Simulation summary

| compound | symmetry | functional | remark | result |
|---|---|---|---|---|
| Mn$_2$CrTaHfSiH$_3$ | Cm | r²SCAN | - | shear modulus 101 GPa; Young's modulus 245 GPa |
| Ir$_3$ReU$_2$ | P6$_3$/mmc | r²SCAN | - | bulk modulus 224 GPa |
| Ba2Pb2NiFe2O8 | I4/mmm | r2SCAN+U+rVV10 | - | largest atomic moment 3.59 μB; magnetisation 0.00 T; size of the spin polarisation at Fermi level 0.00 %; lead of parallel spins over the best other order -74 meV per magnetic atom |
| CoAuTe4 | P2/m | r2SCAN+rVV10 | the magnetic order is undecided | magnetic moment 0.02 μB per atom |